crystal, symmetry, system, functional, remark, CBM depth below vacuum [eV]
Zn2GeSiAs4, No. 82, "(110)-oriented surface, outermost layer ZnGeAs2, subsurface ZnSiAs2, from the bulk band edges", r2SCAN meta-GGA, -, 4.12
Ba2Nb6O15(TeO3)2, No. 12, "(001)-oriented surface, outermost layer a half-occupied layer of O, subsurface Ba, from the bulk band edges", r2SCAN meta-GGA, -, 3.12
Ba2GdCl7, No. 14, "(102)-oriented surface, outermost layer 2 Cl, subsurface Cl, from the bulk band edges", HSE06 hybrid DFT, -, 2.26
ZnScInSe3, No. 63, "(011)-oriented surface, outermost layer Zn, subsurface 2 Se, from the bulk band edges", r²SCAN+rVV10, -, 3.53
Zn2TeSe, No. 156, "(11-20)-oriented surface, outermost layer Zn2TeSe, subsurface Zn2TeSe, from the bulk band edges", HSE06 hybrid DFT, -, 4.01
stannite-type Cu2ZnGeS4, -, "(101)-oriented surface, outermost layer a half-occupied layer of Zn, subsurface S, from the bulk band edges", r2SCAN meta-GGA, -, 4.29
TeSe2, No. 166, "(10-110)-oriented surface, outermost layer Se, subsurface Te, from the bulk band edges", r²SCAN+rVV10, -, 5.12
HoAl3(BO3)4, No. 155, "(10-11)-oriented surface, outermost layer O, subsurface O and Al, from the bulk band edges", r2SCAN meta-GGA, 4f levels left out, 1.76
Cu2MoO4, No. 70, "(110)-oriented surface, outermost layer O, subsurface Cu2MoO2, from the bulk band edges", HSE06 hybrid DFT, -, 4.05
Ca3SnS4, No. 123, "(110)-oriented surface, outermost layer Ca3SnS4, subsurface Ca3SnS4, from the bulk band edges", HSE06 hybrid DFT, -, 2.60
Na2H4Te2O7, No. 2, "(010)-oriented surface, outermost layer H, subsurface H, O, HO and H, from the bulk band edges", HSE06 hybrid DFT, -, 0.80
C7H7NO5U, No. 2, "(01-1)-oriented surface, outermost layer H (out of CH), subsurface H, C, a half-occupied layer of C, H, C, O, C (out of CH) and HN, from the bulk band edges", r²SCAN+rVV10, -, 3.91
MgHgSi2As4, No. 82, "(101)-oriented surface, outermost layer a half-occupied layer of Hg, subsurface As, from the bulk band edges", HSE06 hybrid DFT, -, 3.74
Rb2PaF7, No. 15, "(001)-oriented surface, outermost layer F, subsurface F and Rb, from the bulk band edges", HSE06 hybrid DFT, -, 3.23
C10H18O4Sn2, P-1, "(100) surface, ending in H (out of H3C2O2) over H2C (out of H3C), H, C, Sn, 2 H, H (out of H3C), H4O, C, H3C, H2C2O2 (out of H3C2O2) and C, from the bulk band edges", HSE06 hybrid DFT, -, 1.42
Y3BiO7, No. 2, "(102)-oriented surface, outermost layer 3 O, subsurface 3 O and O, from the bulk band edges", r2SCAN meta-GGA, -, 4.63
CsScUSe5, Cmcm, "(010) surface, ending in 2 Se over Cs, from the bulk band edges", r²SCAN+rVV10, -, 3.64
Y3Ti4O12, No. 62, "(100)-oriented surface, outermost layer 2 O, subsurface Y and O, from the bulk band edges", HSE06 hybrid DFT, -, 2.50
CsB9H14, No. 2, "(100)-oriented surface, outermost layer H (out of CsH), subsurface a half-occupied layer of H, a half-occupied layer of H, Cs (out of CsH) and B, from the bulk band edges", HSE06 hybrid DFT, -, 1.46
RbPbIO6, No. 182, "(10-12)-oriented surface, outermost layer O, subsurface O, from the bulk band edges", r2SCAN meta-GGA, -, 5.15
BaZn2V2O8, P-3, "(0001) surface, ending in O over Zn, from the bulk band edges", HSE06 hybrid DFT, -, 4.40
LaPtO3, No. 57, "(100)-oriented surface, outermost layer LaO2, subsurface O, from the bulk band edges", HSE06 hybrid DFT, -, 4.49
C3H4KN3OS3, P-1, "(101) surface, ending in NS3 over C3H3N, from the bulk band edges", HSE06 hybrid DFT, -, 3.18
BaFe2S3, Pm, "(101) surface, ending in S over Fe, from the bulk band edges", r2SCAN meta-GGA, -, 4.87
Ni2Ge3O8, C2/m, "(100) surface, ending in Ni over 2 O, from the bulk band edges", HSE06 hybrid DFT, -, 2.32
UO2(SeO3), P21/m, "(10-1) surface, ending in Se (out of O2Se) over 2 O, 2 O (out of O2Se) and O, from the bulk band edges", r²SCAN+rVV10, -, 4.88
Al4Sb3As, No. 215, "(100)-oriented surface, outermost layer a half-occupied layer of Sb, subsurface 2 Al, from the bulk band edges", HSE06 hybrid DFT, -, 4.03
Ru2TiSi, Fm-3m, "(100) surface, ending in half a plane of Ru over TiSi, from the bulk band edges", HSE06 hybrid DFT, -, 2.42
K4Ge(P2S6)2, C2/c, "(001) surface, ending in KS over 2 S, from the bulk band edges", HSE06 hybrid DFT, -, 2.88
KAuO2, No. 47, "(001)-oriented surface, outermost layer a half-occupied layer of K, subsurface O, from the bulk band edges", r2SCAN meta-GGA, -, 0.33
LaCuOTe, No. 129, "(102)-oriented surface, outermost layer CuO, subsurface Te, from the bulk band edges", r2SCAN meta-GGA, -, 2.41
CoTiO3, No. 148, "(0001)-oriented surface, outermost layer Co, subsurface 3 O, from the bulk band edges", HSE06 hybrid DFT, -, 2.10